Calculated properties

ZnB2ZrO6 (space group R-3), using the CdB2ZrO6 cell parameters; PBE; calculated band gap 3.68 eV
HfSi2 (space group Fm-3m); PBEsol; density 6.594 g/cm³; mean distance to the nearest neighbour 2.677 Å; lattice constant a 6.183 Å; shortest distance from Hf to another atom 2.677 Å; vs lab value: HfSi2 (orthorhombic, Cmcm): density 8.03 g/cm³ (theoretical (X-ray) density)
ZrNCl, two-dimensional structure, in-plane uniaxial ε = +1.5%, ⊥ shortest lattice translation, other dimensions kept constant; LDA; ionization energy 6.97 eV
Ir2RhAl3 (space group P4/mmm); r2SCAN; volume 13.4 Å³ per atom
TaWSSe3 (space group P3m1), +1.5% biaxial strain in the (0001) plane, other dimensions held; revPBE; density of states within about 0.2 eV of the Fermi level 0.443 states/eV per atom
AlBNP (space group P-6m2), (0001)-plane biaxial strain: +1.5%; PBE+D3; volume 15.1 Å³ per atom
LaYAl2O6 (space group R32); r2SCAN; lowest optical phonon at the zone centre (negative if imaginary) -82.57 cm⁻¹; mean electronic relative permittivity 4.163; long-wavelength refractive index (mean over directions) 2.040; birefringence (extraordinary less ordinary index) -0.033
B2 TiRu (space group Pm-3m); PBE (remark: without LO-TO splitting); highest zone-center phonon 220 cm⁻¹
EuNaInHg (space group P4/nmm); PET-OMat-S (machine-learned potential); lowest optical phonon at the zone centre (negative if imaginary) 14.72 cm⁻¹
RbAu (space group Pm-3m), using the CsAu cell parameters; PBE; electron effective mass 0.30 electron masses
TiMoSe2Te2 (space group P-6m2); rev-vdW-DF2; density 6.586 g/cm³; mean distance to the nearest neighbour 2.662 Å; lattice constant a 3.455 Å; lattice constant c 13.59 Å; mean distance from the Ti site to its 6 nearest neighbours 2.749 Å
LaLuTaNbO8 (space group P2), (010)-plane biaxial strain: -2%; r2SCAN; hole mass (harmonic mean over directions) 2.052 m_e; energy relative to the unstrained cell 11.27 meV/atom; mean in-plane stress, positive in tension -6.866 GPa
CdZnAsCl (space group P3m1); SevenNet-0 (machine-learned potential) (remark: doubtful: it includes the strain energy of another functional's geometry); formation energy -0.35 eV per atom
Pb4SSe2Te (space group Pmmm); r2SCAN; shear modulus (Hill average) 28.75 GPa; Young's modulus (Hill average) 72.85 GPa; Poisson's ratio (Hill average) 0.267; longitudinal speed of sound in a polycrystal 3.371 km/s; transverse speed of sound in a polycrystal 1.901 km/s
Cr2MoO9 (space group P4/mmm); PBEsol; formation energy -1.50 eV per atom
w-BAs; revPBE (remark: doubtful: it includes the strain energy of another functional's geometry); formation energy -0.02 eV per atom
Sn2HfGeN4 (space group Cm), under uniaxial strain of +2.25% in the [100] direction; HSE06@PBE; calculated smallest direct gap 2.339 eV
Ga2AlP3 (space group P3m1), (0001)-plane biaxial strain: -1.2%; MACE-MPA-0+D3(BJ) (machine-learned potential); lowest optical phonon at the zone centre (negative if imaginary) 47.47 cm⁻¹
CeHf3Si4 (space group Pm), under uniaxial strain of +1% in the [100] direction; r2SCAN+rVV10; calculated band gap 0.00 eV
GeSi11 (space group Pmm2); PBEsol; lowest optical phonon at the zone centre (negative if imaginary) 89.65 cm⁻¹
LaH3 (space group Fm-3m); MACE-MPA-0 (machine-learned potential); lowest optical phonon at the zone centre (negative if imaginary) 386.4 cm⁻¹
Cd2Hg2S2TeSe (space group Pm), under uniaxial strain of +0.8% in the [001] direction; Stillinger-Weber (force field); energy relative to the unstrained cell 0.379 meV/atom; uniaxial stress, positive in tension 0.546 GPa
GeSi2O6 (space group C2), +1% biaxial strain in the (010) plane; PBE; volume 13.9 Å³ per atom
Ta3VC4 (space group Pmmm); PET-OMAD-S (machine-learned potential); volume 10.5 Å³ per atom
HfTiVN3 (space group P3m1), at p = 16 GPa; r2SCAN; volume 9.5 Å³ per atom
Mn3Fe3O8 (space group R-3m); vdW-DF-cx (remark: not the ground state); magnetic moment 1.72 μB per atom
Ta2O5 (space group Pbam); PBE; lattice constant a 5.778 Å; lattice constant b 12.03 Å; lattice constant c 3.616 Å; density 5.839 g/cm³; mean distance to the nearest neighbour 1.873 Å; vs lab value: Ta2O5 (tetragonal (high)): density 8.5 g/cm³
TaWCN (space group Pmm2), +3% strain along [001], no Poisson relaxation; PBE; density of states within about 0.2 eV of the Fermi level 0.100 states/eV per atom; energy relative to the unstrained cell 18.53 meV/atom; uniaxial stress, positive in tension 17.89 GPa
Mg2Zn3O5 (space group R3m); PBE+D3(BJ) (remark: doubtful: it includes the strain energy of another functional's geometry); formation energy -1.95 eV per atom
Ba2ZrNbO6 (space group P4/mmm); revPBE; density of states within about 0.2 eV of the Fermi level 0.240 states/eV per atom
SnSi6C4Ge3 (space group R3m); PBE; calculated band gap 0.00 eV
Ge3Sn (space group P-4m2); SevenNet-0 (machine-learned potential); volume 26.8 Å³ per atom